First-principles data

Compound, Symmetry, Case, Theory, Remark, Result, experiment
Al8Cu4Tb, I4/mmm, (100) facet, r2SCAN, -, surface energy γ 1.11 J m⁻², -
CNb3, Pmmn, -, "r2SCAN, quasi-harmonic to first order", -, "r²SCAN orientation-averaged coefficient of linear thermal expansion at 300 K 5.1 10⁻⁶/K; linear thermal expansivity α averaged from 300 K to 1000 K using the r2SCAN meta-GGA 5.7 10⁻⁶/K; r2SCAN Grüneisen parameter γ at 300 K 1.36; αV BT (300 K, r²SCAN) 3.08 MPa/K", -
FeN16Pt7, R-3, -, HSE06, -, calculated VBM–CBM gap 0.94 eV, -
chalcopyrite ZnSnP2, I-42d, -, HSE06+D3, -, atomic volume 21.9 A^3/atom, -
BaO17Si5Y4, P21/m, -, r2SCAN, -, B0 118 GPa, -
Ag2GeHgS2Te2, C2, "(101) facet, slab: large", the study of adsorption in HSE06 (starting from r2SCAN+rVV10's structures), -, energy of adsorption of CO from the Heyd–Scuseria–Ernzerhof (HSE06) functional -0.17 eV, -
NeTa54, P-4m2, no spin, r2SCAN, -, atomic volume 18.0 A^3/atom, -
Cu2HgS2SnTe2, C2, neutral Cu monovacancy, r2SCAN+rVV10, -, vacancy-induced change in total magnetic moment 0.00 Bohr magnetons, -
Os2Tb, P63/mmc, -, r2SCAN, 4f moments left out, net magnetization 0.00 μB/atom, "saturation moment per atom = 2.43 μB (MgZn2 type, 0 K)"
Ag2AlGaS4, I-4, -, r2SCAN, -, atomic volume 21.4 A^3/atom, -
wolframite-type magnesium tungsten oxide, P2/c, -, r2SCAN, -, ε_elec from r2SCAN 4.12, -
Ba2LuCuO4, P4/mmm, -, HSE06, -, calculated VBM–CBM gap 3.20 eV, -
Hg12Mg3S16Ti, I-43m, -, r2SCAN+rVV10, -, B0 60 GPa, -
rock-salt germanium monotelluride, -, -, r2SCAN, -, formation energy 0.00 eV per atom, GeTe (R3m): formation enthalpy = -33.5 kJ/mol
orthorhombic lanthanum dititanate, Cmc21, -, r2SCAN, -, shear modulus 71 GPa; Young's modulus (Y) 183 GPa, -
Sb3Te6Y, P21/m, -, r2SCAN, -, crystal density 5.85 g/cm³; energy relative to competing phases 32 meV/atom; crystal binding energy relative to isolated atoms 3.02 eV per atom, -
As5Re4S4, F-43m, (100) facet, r2SCAN, "on (100), N next to Re, H to As", dissociation barrier of adsorbed NH3 (r2SCAN) 1.41 eV; r2SCAN activation energy for NH3 dissociation from the gas phase 0.21 eV; r2SCAN dissociative adsorption energy of NH3 (adjacent fragments) -0.18 eV; ETS for NH3 dissociation in r2SCAN 0.214 eV, -
CoSb3Zr5, P63/mcm, -, r2SCAN+rVV10, -, crystal density 7.93 g/cm³; energy relative to competing phases 10 meV/atom; crystal binding energy relative to isolated atoms 5.57 eV per atom; DOS at the Fermi level 0.53 per eV per atom, -
Sn15CH64, P1, (1-20) facet, r2SCAN+rVV10, -, surface energy γ 0.08 J m⁻², -
hafnium titanate, P-1, "temperature: 300, carriers: electrons, doping: 19", r2SCAN, -, "electron mobility μe at 300 K along the second-highest-mobility axis (AMSET) 3 cm²/Vs; Fröhlich scattering fraction for electrons in the impurity-free crystal at 300 K 88 %; electron POP scattering rate at 300 K (undoped crystal) 86.8 per ps; μn from AMSET at 300 K and 10¹⁹ electrons/cm³ 2 cm²/Vs; σ (AMSET, ne = 10¹⁹ cm⁻³, T = 300 K) 4 S/cm; peak n-type thermoelectric power factor S²σ at 300 K along the most favorable axis, from AMSET 15.0 μW/(cm K²)", -
AgH2Pt2, I4/mmm, -, r2SCAN, -, calculated VBM–CBM gap 0.00 eV, -
Cl6Cs2LiSc, Fm-3m, -, r2SCAN+rVV10, -, shear modulus 16 GPa; Young's modulus (Y) 40 GPa, -
La3OZn, Imma, (101) facet, RPBE, -, N adsorption energy (RPBE) -2.11 eV, -
Ca4Sb2Te, I-42d, "neutral Ca monovacancy, Ca-rich", r2SCAN, -, ΔEf 3.43 eV, -